1. Rh₆Mg₅As [Immm]: r2SCAN stiffness coefficient c11 252 GPa, stiffness coefficient c12 89.3 GPa, stiffness coefficient c13 80.4 GPa, stiffness coefficient c22 226 GPa, stiffness coefficient c23 96.8 GPa, stiffness coefficient c33 250 GPa
2. X2-Lu2SiO5 [C2/c]: r2SCAN stiffness coefficient c11 245 GPa, stiffness coefficient c12 74.9 GPa, stiffness coefficient c13 89.0 GPa, stiffness coefficient c22 215 GPa, stiffness coefficient c23 28.5 GPa, stiffness coefficient c33 179 GPa
3. SnGeO4 [Cmmm]: r2SCAN stiffness coefficient c11 477 GPa, stiffness coefficient c12 8.5 GPa, stiffness coefficient c13 211 GPa, stiffness coefficient c22 473 GPa, stiffness coefficient c23 117 GPa, stiffness coefficient c33 478 GPa
4. Ti₃TeS₅ [P3m1]: r2SCAN+rVV10 stiffness coefficient c11 133 GPa, stiffness coefficient c12 30.9 GPa, stiffness coefficient c13 10.8 GPa, stiffness coefficient c33 43.2 GPa, stiffness coefficient c44 12.6 GPa, stiffness coefficient c14 -3.7 GPa
5. Sc2Ru2C3 [C2/m]: r2SCAN stiffness coefficient c44 99.4 GPa, stiffness coefficient c55 83.7 GPa, stiffness coefficient c66 117 GPa, stiffness coefficient c15 22.0 GPa, stiffness coefficient c25 -4.7 GPa, stiffness coefficient c35 58.7 GPa
6. ordered Sn₀.₅Ge₀.₅Te₀.₅Se₀.₅ [R3m]: r2SCAN+rVV10 stiffness coefficient c11 58.3 GPa, stiffness coefficient c12 20.0 GPa, stiffness coefficient c13 15.8 GPa, stiffness coefficient c33 20.7 GPa, stiffness coefficient c44 10.2 GPa, stiffness coefficient c14 -6.2 GPa
7. ordered Na₀.₅Li₀.₅BNH₅ [P1̄]: r2SCAN stiffness coefficient c45 -2.5 GPa, stiffness coefficient c46 -2.5 GPa, stiffness coefficient c56 1.1 GPa
8. PdY₄Te₂Se [P2/m]: r2SCAN+rVV10 stiffness coefficient c44 48.2 GPa, stiffness coefficient c55 42.6 GPa, stiffness coefficient c66 35.4 GPa, stiffness coefficient c15 -15.2 GPa, stiffness coefficient c25 21.2 GPa, stiffness coefficient c35 -0.9 GPa
9. rutile-type tantalum(IV) oxide: r2SCAN stiffness coefficient c11 369 GPa, stiffness coefficient c12 278 GPa, stiffness coefficient c13 187 GPa, stiffness coefficient c33 430 GPa, stiffness coefficient c44 107 GPa, stiffness coefficient c66 278 GPa
10. C₂₄H₁₈BrCo₂KO₈ [P1̄]: r2SCAN+rVV10 stiffness coefficient c45 -0.2 GPa, stiffness coefficient c46 -1.4 GPa, stiffness coefficient c56 5.5 GPa
11. Au₂Ag₄Ba₃ [C2/m]: r2SCAN stiffness coefficient c11 62.5 GPa, stiffness coefficient c12 37.2 GPa, stiffness coefficient c13 24.4 GPa, stiffness coefficient c22 78.3 GPa, stiffness coefficient c23 37.1 GPa, stiffness coefficient c33 64.5 GPa
12. SrCa2(TeO3)3 [P21]: r2SCAN stiffness coefficient c46 -2.2 GPa
13. Sc₃SiC [P4/mbm]: r2SCAN stiffness coefficient c11 228 GPa, stiffness coefficient c12 63.6 GPa, stiffness coefficient c13 52.6 GPa, stiffness coefficient c33 233 GPa, stiffness coefficient c44 82.1 GPa, stiffness coefficient c66 105 GPa
14. Ca2GeP2 [P21/c]: r2SCAN stiffness coefficient c11 104 GPa, stiffness coefficient c12 28.2 GPa, stiffness coefficient c13 19.5 GPa, stiffness coefficient c22 87.9 GPa, stiffness coefficient c23 31.0 GPa, stiffness coefficient c33 115 GPa
15. Zr₅ScN₆ [C2/m]: r2SCAN stiffness coefficient c44 186 GPa, stiffness coefficient c55 184 GPa, stiffness coefficient c66 161 GPa, stiffness coefficient c15 -32.9 GPa, stiffness coefficient c25 36.1 GPa, stiffness coefficient c35 -2.6 GPa
16. CaGeSiO5 [C2/c]: r2SCAN stiffness coefficient c44 33.3 GPa, stiffness coefficient c55 104 GPa, stiffness coefficient c66 79.7 GPa, stiffness coefficient c15 45.9 GPa, stiffness coefficient c25 9.6 GPa, stiffness coefficient c35 -11.6 GPa
17. YLaSb₂O₈ [I4̄]: r2SCAN stiffness coefficient c11 229 GPa, stiffness coefficient c12 121 GPa, stiffness coefficient c13 77.6 GPa, stiffness coefficient c33 187 GPa, stiffness coefficient c44 37.0 GPa, stiffness coefficient c66 44.8 GPa
18. AlDy₂ [Pnma]: r2SCAN stiffness coefficient c11 95.9 GPa, stiffness coefficient c12 30.1 GPa, stiffness coefficient c13 32.7 GPa, stiffness coefficient c22 104 GPa, stiffness coefficient c23 53.4 GPa, stiffness coefficient c33 90.3 GPa
19. MgSi₁₆O₃₂ [P2/m]: r2SCAN stiffness coefficient c11 24.5 GPa, stiffness coefficient c12 -0.6 GPa, stiffness coefficient c13 24.7 GPa, stiffness coefficient c22 77.7 GPa, stiffness coefficient c23 -1.2 GPa, stiffness coefficient c33 40.3 GPa
20. CsFe₄HC₁₃O₁₃ [Cc]: r2SCAN+rVV10 stiffness coefficient c11 18.2 GPa, stiffness coefficient c12 7.5 GPa, stiffness coefficient c13 9.3 GPa, stiffness coefficient c22 15.4 GPa, stiffness coefficient c23 10.2 GPa, stiffness coefficient c33 19.5 GPa
21. C₂H₁₀AlB₅N₂O₁₀ [Pc]: r2SCAN+rVV10 stiffness coefficient c44 16.5 GPa, stiffness coefficient c55 47.6 GPa, stiffness coefficient c66 17.8 GPa, stiffness coefficient c15 10.8 GPa, stiffness coefficient c25 -4.9 GPa, stiffness coefficient c35 -3.6 GPa
22. Mo₂Fe₂Ca₃O₁₂ [P1]: r2SCAN+U stiffness coefficient c11 243 GPa, stiffness coefficient c12 105 GPa, stiffness coefficient c13 96.7 GPa, stiffness coefficient c22 252 GPa, stiffness coefficient c23 99.5 GPa, stiffness coefficient c33 252 GPa
23. La8Sn5Sb [I-4]: r2SCAN stiffness coefficient c16 -0.3 GPa
24. Cu₃TeS₃Cl [R3m]: r2SCAN stiffness coefficient c11 96.8 GPa, stiffness coefficient c12 42.2 GPa, stiffness coefficient c13 38.8 GPa, stiffness coefficient c33 110 GPa, stiffness coefficient c44 8.7 GPa, stiffness coefficient c14 -4.7 GPa